First-principles data

Q: What does r²SCAN give for Hf-site Ag (AgHf) in ordered Hf0.5Zr0.5O2 (Pc, No. 7) (total magnetization (μB): 1 for q = 0, 0 for q = -1) (remark: such values missed their lab check)?
A: The PL FWHM (0 K, electron capture, initial charge 0) is 0.48 eV.

Task: estimate the r²SCAN result for Ge on La's site in hexagonal La2O3 (P-3m1) (net spin 0 μB at charge -1 and 1 μB at charge -2) (remark: one charge is never the lowest (negative U); one vibration describes it poorly; the host also self-traps holes; such values missed their lab check).
Answer: emission linewidth at 0 K for hole capture by the -2 charge state 0.41 eV

Q: What does DD-r2SCAN give for Y-site Ti (TiY) in cubic Y2O3 (Y site type: 6 × O at mean 2.28 Å, spin polarization 0 μB at q = +1 and 1 μB at q = 0) (remark: the host also self-traps holes; such values missed their lab check)?
A: The emission linewidth at 0 K for hole capture by the 0 charge state is 0.65 eV.

Task: estimate the HSE06 result for Ga-site Li complexed with Ga-site B (LiGa–BGa) in wurtzite GaN (P63mc, No. 186) (M_tot = 1 μ_B at q = +1, M_tot = 0 μ_B at q = 0, metastable state at q = 0) (remark: the same atoms are lower as another defect; such values missed their lab check).
Answer: PL FWHM (0 K, electron capture, initial charge +1) 0.40 eV

Q: What does r²SCAN give for a vacant O site complexed with Al-site C (VO–CAl) in alpha-Al2O3 (M_tot = 0 μ_B at q = +1, M_tot = 1 μ_B at q = 0, metastable state at q = +1) (remark: it has rearranged away from the named sites; one charge is never the lowest (negative U); such values missed their lab check)?
A: The PL FWHM (0 K, electron capture, initial charge +1) is 0.86 eV and the emission linewidth at 0 K for hole capture by the 0 charge state is 0.77 eV.

Q: What does HISS give for Ge-site Cu (CuGe) in tetragonal GeO2 (total magnetization (μB): 3 for q = 0, 2 for q = -1) (remark: such values missed their lab check)?
A: The PL FWHM (0 K, electron capture, initial charge 0) is 0.59 eV.

Q: What does HSE06 give for interstitial N complexed with interstitial C (N_i–C_i) in Si-I (total magnetization (μB): 1 for q = 0, 0 for q = -1) (remark: such values missed their lab check)?
A: The PL FWHM (0 K, electron capture, initial charge 0) is 0.14 eV and the emission linewidth at 0 K for hole capture by the -1 charge state is 0.14 eV.

Q: What does DD-r2SCAN give for Hf-site Si complexed with O-site C (SiHf–CO) in baddeleyite-type HfO2 (O site type: 4 × Hf at mean 2.20 Å, spin polarization 1 μB at q = -1 and 0 μB at q = -2) (remark: one charge is never the lowest (negative U); such values missed their lab check)?
A: The PL FWHM (0 K, electron capture, initial charge -1) is 0.52 eV.

Task: estimate the DD-r2SCAN result for interstitial F complexed with O-site N (F_i–N_O) in quartz (SiO2) (P3221, No. 154) (total magnetization (μB): 1 for q = +1, 0 for q = 0) (remark: such values missed their lab check).
Answer: PL FWHM (0 K, electron capture, initial charge +1) 0.79 eV and emission linewidth at 0 K for hole capture by the 0 charge state 0.77 eV

Task: estimate the r²SCAN result for substitutional W (WC) in C (Fd-3m, No. 227) (total magnetization (μB): 2 for q = 0, 1 for q = -1) (remark: such values missed their lab check).
Answer: PL FWHM (0 K, electron capture, initial charge 0) 0.11 eV and emission linewidth at 0 K for hole capture by the -1 charge state 0.12 eV

Q: What does r²SCAN give for Ti on Si's site in Si2N2O (Cmc21) (net spin 2 μB at charge -2 and 1 μB at charge -3, in a metastable form at charge -2) (remark: one charge is never the lowest (negative U); a lower electronic state was found; such values missed their lab check)?
A: The PL FWHM (0 K, electron capture, initial charge -2) is 0.68 eV and the emission linewidth at 0 K for hole capture by the -3 charge state is 0.59 eV.

Q: What does r²SCAN give for O-site As (AsO) in monoclinic ZrO2 (O site type: 3 × Zr at mean 2.09 Å, spin polarization 1 μB at q = +2 and 0 μB at q = +1) (remark: it has rearranged away from the named sites; one charge is never the lowest (negative U); such values missed their lab check)?
A: The PL FWHM (0 K, electron capture, initial charge +2) is 0.42 eV.

Q: What does HISS give for Si-site Co (CoSi) in zinc-blende SiC (M_tot = 3 μ_B at q = 0, M_tot = 4 μ_B at q = -1, metastable state at q = 0) (remark: the spin is unsure; such values missed their lab check)?
A: The PL FWHM (0 K, electron capture, initial charge 0) is 0.36 eV and the emission linewidth at 0 K for hole capture by the -1 charge state is 0.33 eV.

Task: estimate the HSE06 result for a vacant As site complexed with Ga-site Sn (VAs–SnGa) in ZB GaAs (M_tot = 1 μ_B at q = +1, M_tot = 0 μ_B at q = 0, metastable state at q = +1) (remark: one charge is never the lowest (negative U); such values missed their lab check).
Answer: PL FWHM (0 K, electron capture, initial charge +1) 0.13 eV